Computed values

| Crystal | Space group | System | Method | Remark | Result |
|---|---|---|---|---|---|
| FeCo2Si6 | P-3m1 | -1% strain applied along the [0001] axis | DFT (PBEsol) | - | mean atomic volume 12.5 Å³ per atom |
| LaYN2 | P4/mmm | - | DFT (PBE) | doubtful | mean density of states in a window of roughly ±0.2 eV centred on E_F 0.063 states/eV per atom |
| D1a MoNi4 | - | biaxial ε_∥ = +0.5%, (001) plane | DFT (r2SCAN) | - | mean density of states in a window of roughly ±0.2 eV centred on E_F 0.998 states/eV per atom |
| NaInS2 | R-3m | biaxial ε_∥ = +1%, (0001) plane | DFT (PBEsol) | - | theoretical minimum direct band gap 1.998 eV |